{"compound": "CH3Cl3Sn", "space_group": "No. 62", "method": "PBEsol+D3(BJ)", "remark": "doubtful", "orientationally averaged effective hole mass (harmonic average) [mₑ]": 1.742}
{"compound": "LiNbIrAl", "space_group": "No. 216", "method": "r²SCAN", "remark": "doubtful: the gap is so narrow that the bands may be inverted", "orientationally averaged effective hole mass (harmonic average) [mₑ]": 0.247}
{"compound": "CSe2", "space_group": "No. 136", "method": "optB88-vdW", "remark": "doubtful", "orientationally averaged effective hole mass (harmonic average) [mₑ]": 1.017}
{"compound": "RbIBr2", "space_group": "No. 166", "method": "DFT-LDA", "orientationally averaged effective hole mass (harmonic average) [mₑ]": 1.557}
{"compound": "In6WO12", "space_group": "R-3", "system": "+2.4% biaxial strain in the (10-10) plane, other dimensions held", "method": "r²SCAN", "orientationally averaged effective hole mass (harmonic average) [mₑ]": 5.931, "mean biaxial stress (tension positive) [GPa]": 8.521}
{"compound": "NaAgMnTe2", "space_group": "No. 8", "system": "at 1.5 gigapascals", "method": "r²SCAN", "orientationally averaged effective hole mass (harmonic average) [mₑ]": 0.364, "maximum local spin moment [Bohr magnetons]": 4.328}
{"compound": "MgSc2SnO6", "space_group": "R3", "method": "HSE", "remark": "doubtful", "orientationally averaged effective hole mass (harmonic average) [mₑ]": 1.610}
{"compound": "3R-MoSe2", "experiment": "MoSe2 (phase not stated): hole mass 0.75 m_e (monolayer, spin-resolved, heavier of two spin-split valence bands)", "method": "LDA (VWN)", "orientationally averaged effective hole mass (harmonic average) [mₑ]": 1.010}
{"compound": "Ge5S2SeTe2", "space_group": "R-3m", "method": "r²SCAN", "remark": "doubtful: the gap is so narrow that the bands may be inverted", "orientationally averaged effective hole mass (harmonic average) [mₑ]": 0.022}
{"compound": "NaBrF2", "space_group": "No. 166", "method": "r²SCAN", "orientationally averaged effective hole mass (harmonic average) [mₑ]": 1.281}
{"compound": "Na2UO4", "space_group": "No. 139", "method": "GGA-PBEsol", "orientationally averaged effective hole mass (harmonic average) [mₑ]": 3.865}
{"compound": "alpha-O", "space_group": "No. 12", "method": "r2SCAN+D3(BJ)", "remark": "doubtful", "orientationally averaged effective hole mass (harmonic average) [mₑ]": 5.394}
{"compound": "zinc-blende CdS", "space_group": "F-43m", "system": "+2% uniaxial strain along [110]", "experiment": "unstrained CdS (wurtzite, P63mc): hole mass 0.8 m_e", "method": "optB88-vdW", "orientationally averaged effective hole mass (harmonic average) [mₑ]": 0.263, "elastic strain energy [meV per atom]": 1.401, "σ (uniaxial, tension positive) [GPa]": 0.852}
{"compound": "Cd6HgTe7", "space_group": "R3m", "method": "GGA-PBEsol", "remark": "doubtful: the gap is so narrow that the bands may be inverted", "orientationally averaged effective hole mass (harmonic average) [mₑ]": 0.084}
{"compound": "ordered In0.125Ga0.625Al0.25As", "space_group": "No. 5", "system": "at 1.5 gigapascals", "method": "GLLB-SC", "orientationally averaged effective hole mass (harmonic average) [mₑ]": 0.163}
{"compound": "Cs3KRb2O6", "space_group": "No. 44", "method": "r2SCAN+D4", "orientationally averaged effective hole mass (harmonic average) [mₑ]": 2.208}
{"compound": "Mg3Hg3S4Se2", "space_group": "No. 156", "method": "GGA-PBEsol", "remark": "doubtful: the gap is so narrow that the bands may be inverted", "orientationally averaged effective hole mass (harmonic average) [mₑ]": 0.238}
{"compound": "ordered Mg0.25Hg0.5Zn0.25S", "space_group": "No. 160", "method": "WC", "orientationally averaged effective hole mass (harmonic average) [mₑ]": 0.227}
{"compound": "ordered Mg0.25Zn0.75Se", "space_group": "No. 8", "method": "vdW-DF", "orientationally averaged effective hole mass (harmonic average) [mₑ]": 0.374}
{"compound": "Cu3VO4", "space_group": "No. 164", "method": "rev-vdW-DF2", "remark": "doubtful", "orientationally averaged effective hole mass (harmonic average) [mₑ]": 3.557}
{"compound": "Na2AgTlF6", "space_group": "No. 146", "system": "at 7.5 gigapascals", "method": "SG4", "remark": "doubtful", "orientationally averaged effective hole mass (harmonic average) [mₑ]": 8.722}
{"compound": "ScAlBr6", "space_group": "No. 225", "method": "PBEsol+SOC", "orientationally averaged effective hole mass (harmonic average) [mₑ]": 0.989}
{"compound": "perovskite LaLuO3", "system": "under biaxial strain of -3.6% in the (100) plane, other dimensions fixed", "method": "r²SCAN", "orientationally averaged effective hole mass (harmonic average) [mₑ]": 1.190, "elastic strain energy [meV per atom]": 46.40, "mean biaxial stress (tension positive) [GPa]": -14.49}
{"compound": "C5FeO5", "space_group": "No. 15", "system": "under biaxial strain of +2% in the (001) plane, other dimensions fixed", "method": "HSE06+D3", "remark": "doubtful", "orientationally averaged effective hole mass (harmonic average) [mₑ]": 7.614}
{"compound": "C7H7NO2S4", "space_group": "No. 14", "system": "at 2 gigapascals", "method": "PBEsol+D3(BJ)", "remark": "doubtful", "orientationally averaged effective hole mass (harmonic average) [mₑ]": 4.746}
{"compound": "LaTiNO2", "space_group": "No. 51", "method": "mBJ", "orientationally averaged effective hole mass (harmonic average) [mₑ]": 0.637}
{"compound": "CsCN", "space_group": "Pmmn", "method": "GGA-PBEsol", "remark": "doubtful", "orientationally averaged effective hole mass (harmonic average) [mₑ]": 2.019}
{"compound": "Nb4Ir4Ga2BiSb", "space_group": "No. 82", "system": "sheared by +4.5% between the [110] and [001] axes", "method": "GGA-PBEsol", "orientationally averaged effective hole mass (harmonic average) [mₑ]": 0.423, "elastic strain energy [meV per atom]": 9.278, "shear stress σs [GPa]": 3.477}
{"compound": "ScSbSe3", "system": "2D slab, in-plane strain: +1.6%, biaxial", "method": "GGA-PBEsol", "orientationally averaged effective hole mass (harmonic average) [mₑ]": 0.377, "elastic strain energy [meV per atom]": 3.692, "mean in-plane stress (σxx + σyy)/2 (negative in compression) [N/m]": 1.474}
{"compound": "La4SnPbO10", "space_group": "No. 10", "system": "+4.5% strain along [010], no Poisson relaxation", "method": "GGA-PBEsol", "orientationally averaged effective hole mass (harmonic average) [mₑ]": 1.835, "elastic strain energy [meV per atom]": 24.11, "σ (uniaxial, tension positive) [GPa]": 12.01}
{"compound": "MgHg2Zn3Te6", "space_group": "P3m1", "method": "r²SCAN", "orientationally averaged effective hole mass (harmonic average) [mₑ]": 0.220}
{"compound": "Pb2CdBeSe4", "space_group": "P3m1", "method": "optPBE-vdW", "orientationally averaged effective hole mass (harmonic average) [mₑ]": 0.820}